RhNi2Cu5 [C2/m] / DFT-PBEsol / DOS within ~0.2 eV of E_F 1.111 states/eV per atom
hafnium sulfide (Hf2S3) [C2/m] / SCAN / DOS within ~0.2 eV of E_F 0.397 states/eV per atom
palladium selenide (Pd2Se3) [R-3m], under 2 GPa pressure / DFT (r2SCAN) / DOS within ~0.2 eV of E_F 0.510 states/eV per atom
calcium silver antimonide (CaAgSb) [P-6m2] / GAM (remark: doubtful: it relaxed to a cell whose proportions differ from the given one's by over 8%) / DOS within ~0.2 eV of E_F 0.213 states/eV per atom
Ta-W-Pt compound TaW2Pt [Fm-3m] / BEEF-vdW / DOS within ~0.2 eV of E_F 1.307 states/eV per atom / mean carrier speed at the Fermi energy 2.449 10⁵ m/s
yttrium scandium selenide (YScSe) [P4/nmm], biaxial ε_∥ = +0.8%, (001) plane / OFR2 / DOS within ~0.2 eV of E_F 0.822 states/eV per atom
scandium ruthenium telluride (Sc6RuTe2) [P-62m], under uniaxial strain of -2.25% in the [1-100] direction / DFT-PBEsol (remark: doubtful: the cells may differ in a second way, such as a distortion that only some of them made, so their differences needn't come from the stated change) / DOS within ~0.2 eV of E_F 0.992 states/eV per atom
ZrTa2Fe3 [P4/mmm], -1.2% biaxial strain in the (001) plane / DFT-PBEsol / DOS within ~0.2 eV of E_F 0.781 states/eV per atom / degree of spin polarisation around E_F 52.93 % / highest spin moment of any atom 0.831 Bohr magnetons / MCA energy (positive for easy-axis anisotropy) -0.097 meV per atom / E_MCA/V (easy axis positive) -1.092 MJ/m³ / atomic orbital magnetic moment (most magnetic element) 0.019 Bohr magnetons
Nb-Mo compound Nb8Mo [I4/mmm] / DFT-PBEsol / DOS within ~0.2 eV of E_F 1.273 states/eV per atom
MgFeIrSn [F-43m] / rSCAN / DOS within ~0.2 eV of E_F 1.306 states/eV per atom / mean carrier speed at the Fermi energy 2.552 10⁵ m/s / degree of spin polarisation around E_F -67.12 % / highest spin moment of any atom 2.536 Bohr magnetons
V-Cr-Mn compound V2CrMn3 [R-3m] / DFT (LDA) / DOS within ~0.2 eV of E_F 1.793 states/eV per atom
In [Pm-3n] / SCAN / DOS within ~0.2 eV of E_F 0.505 states/eV per atom
ordered Ta0.2Nb0.8Ru [P2/m], under uniaxial strain of +0.8% in the [001] direction / vdW-DF-cx / DOS within ~0.2 eV of E_F 0.679 states/eV per atom
W-Mo compound WMo6 [C2/m], biaxial ε_∥ = -0.8%, (001) plane / DFT-PBEsol / DOS within ~0.2 eV of E_F 0.618 states/eV per atom / elastic strain energy 2.712 meV per atom / avg. in-plane stress (+ = tension) -3.382 GPa
ScSi2 [P6/mmm] / r²SCAN-L / DOS within ~0.2 eV of E_F 0.615 states/eV per atom / mean carrier speed at the Fermi energy 6.039 10⁵ m/s / relative energy vs. the Cmcm polymorph 146.8 meV per atom
platinum silver nickel silicide (Pt2AgNiSi4) [Pm] / BLYP / DOS within ~0.2 eV of E_F 0.329 states/eV per atom